Calculated properties

- 4H-silicon carbide, P_{C}-P_{Si} complex, 4H polytype, charge +1, spin 1/2, on the hexagonal site of C and the quasi-cubic site of Si, about Cs symmetry, nucleus: Si with 4 C at 1.87 to 1.91 Å, 3.11 Å from the atom with the most spin, mean of 2 alike: PBEsol on HSE06 geometries (remark: this charge is never the stable one; rough, as it's sensitive to the k-mesh; the isotropic part lacks core polarization) isotropic ²⁹Si hyperfine coupling a -19.5 MHz, axial ²⁹Si hyperfine coupling b (A∥ = a + 2b) -1.16 MHz